- H-covered Si$_{0.5}$Ge$_{0.5}$(100) surface (2×1, 1 H on each dimer atom), etch step (*Ge)2(*SiH)Ge• + HCl(g) → (*Ge)2(*SiH)GeCl + H(g) (the dangling bond taking Cl from HCl), 1.22 nm² surface cell: r²SCAN+rVV10 (remark: not checked against measurements; one random arrangement of the alloy) E$_{ads}$ of the reactant (negative if bound) -0.23 eV, ΣE(isolated products) − ΣE(isolated reactants) 0.78 eV, ΔE (separated reactants → adsorbed products) 0.75 eV, energy required to desorb the volatile reaction product 0.03 eV
- AlAs (F-43m) with Te on 1.56% of the As sites (3.4×10²⁰ cm⁻³), periodic array of neutral dopants, at the undoped r2SCAN lattice, no spin-orbit coupling: HSE06 on r²SCAN geometries (remark: not checked against measurements) no. of mobile electrons per dopant atom 1, computed undoped host band gap 2.086 eV
- zircon-type HfSiO$_{4}$, (Ti$_{\mathrm{Hf}}$–Vac$_{\mathrm{Hf}}$) defect complex, charge -1, spin 1/2, about C1 symmetry, nucleus: O with 1 Si at 1.69 Å and 1 Hf at 2.36 Å, with the most spin: HSE06 hybrid DFT (remark: this charge is never the stable one) local p-channel spin population (PAW-sphere projection) 0.692 electrons
- adsorbate-free In$_{2}$O$_{3}$(111) (bixbyite), reaction In(SCH3)* + CH3SH(g) → In(SCH3)2* + H* (on O) at a top In atom (originally bonded to 5 O), 1.78 nm² surface cell: rev-vdW-DF2//r²SCAN+rVV10 (remark: not checked against measurements; a state may be metastable) ΔE$_{rxn}$ for the ligand-uptake step -0.79 eV
- reaction Rh(CH2CHCHCH2)(Cp)* → Rh(cyclo[CCHCHCHCH])(CH2CHCHCH2)* + H* on Rh(111) precovered with 7.6 CO per nm², surface cell area 1.57 nm²: RPBE//rev-vdW-DF2 (remark: the barrier may be too low, as DFT didn't follow the whole path) E$_{a}$,app (from the gas-phase reactant) 1.92 eV, ΔE$_{TS}$ relative to the clean surface (gas-phase reference for both) 1.80 eV
- SiH$_{2}$CH$_{3}$ adsorbed on the mixed cobalt/silicon-terminated (100) face of CoSi already covered with 6.8 CH$_{3}$ species per square nanometer, surface cell area 1.17 nm²: rev-vdW-DF2 (remark: the layer rearranges into a higher form than its reference, and a lower one may exist) q$_{ads}$ (Bader) 0.09 e, adsorption-induced work function change -0.02 eV, wavenumber of the stiffest harmonic adsorbate mode 3036 1/cm
- gaseous CrO2(OEt)2, name: diethoxodioxochromium: B2GP-PLYP-D3(BJ)//ωB97X-D3(BJ) (remark: not checked against measurements; the double hybrid and the other functionals disagree) EA_v 0.37 eV
- the reaction CF3C(O)O* → CF2C(O)O* + F* on Ir(100): rev-vdW-DF2 (remark: this method missed its lab check) E$_{TS}$ − E$_{IS}$, with the adsorbed reactant as initial state 1.29 eV